DFT results

At the HSE06 level, Rb2PtAs2 in Cmcm, No. 63 shows an atomic volume of 30.4 Å³/atom.